Computed values

When Mn4Al3Si [P4/mmm] (+0.75% biaxial strain in the (001) plane) is calculated with PBEsol+SOC, the density of states within about 0.2 eV of the Fermi energy is 0.840 states/eV per atom, the maximum local spin moment is 1.934 μ_B and the magnitude of the largest atomic orbital magnetic moment is 0.047 μ_B.
When RuCuP [F-43m] is calculated with MS0, the density of states within about 0.2 eV of the Fermi energy is 0.471 states/eV per atom and the average Fermi velocity is 6.340 10⁵ m/s.